Computed values

With r²SCAN, we obtain for Na₂ZnGeO₄ in Pc a density of 3.89 g/cm3, an energy above the convex hull of competing phases of -20 meV per atom and a cohesive energy per atom of 4.25 eV per atom.
With r²SCAN, we obtain for K₂S₃ in Cmc2₁ a density of 2.12 g/cm3, an energy above the convex hull of competing phases of -24 meV per atom and a cohesive energy per atom of 3.07 eV per atom. In experiments on K2S3 (Cmc21), the density is 2.102 g/cm³.
Calculations on Sr₂Pt₂Ge in C2/c with r²SCAN yield a density of 9.05 g/cm3, an energy above the convex hull of competing phases of 31 meV per atom, a cohesive energy per atom of 4.69 eV per atom and an electronic DOS g(E_F) of 0.46 per eV per atom.
With GGA-PBEsol, we obtain for Y2MgO in R-3m a density of 4.34 g/cm3, an energy above the convex hull of competing phases of 125 meV per atom and an electronic DOS g(E_F) of 0.77 per eV per atom.
Calculations on Al₄V₂O₉ in P3̄c1 with r2SCAN+U yield a density of 4.33 g/cm3 and an energy above the convex hull of competing phases of 22 meV per atom.
With r²SCAN, we obtain for Ti₆AuSb in Pm3̄ a density of 7.40 g/cm3, an energy above the convex hull of competing phases of 1 meV per atom, a cohesive energy per atom of 4.67 eV per atom and an electronic DOS g(E_F) of 0.71 per eV per atom.
Calculations on CaMg₃O₄ in Cmmm with r²SCAN yield a density of 3.51 g/cm3, an energy above the convex hull of competing phases of 97 meV per atom and a cohesive energy per atom of 5.26 eV per atom.
Calculations on LiSr₄B₃N₆ in Im3̄m with r²SCAN yield a density of 3.81 g/cm3, an energy above the convex hull of competing phases of -39 meV per atom and a cohesive energy per atom of 5.28 eV per atom. As measured, LiSr4B3N6 (Im-3m) has a density of 3.797 g/cm³ (cubic, X-ray density).
Calculations on CsAlO₂ in Fd3̄m with r²SCAN yield a density of 4.75 g/cm3, an energy above the convex hull of competing phases of -162 meV per atom and a cohesive energy per atom of 5.26 eV per atom.
Calculations on LiTlS in P4/nmm with r²SCAN yield a density of 6.06 g/cm3, an energy above the convex hull of competing phases of 35 meV per atom and a cohesive energy per atom of 3.13 eV per atom.
Calculations on LaCoGe₂ in Cmcm with r²SCAN yield a density of 7.34 g/cm3, an energy above the convex hull of competing phases of -22 meV per atom, a cohesive energy per atom of 4.76 eV per atom and an electronic DOS g(E_F) of 0.34 per eV per atom.
Calculations on NaSrNiH₆ in F4̄3m with r²SCAN yield a density of 3.09 g/cm3, an energy above the convex hull of competing phases of 12 meV per atom, a cohesive energy per atom of 2.77 eV per atom and an electronic DOS g(E_F) of 0.16 per eV per atom.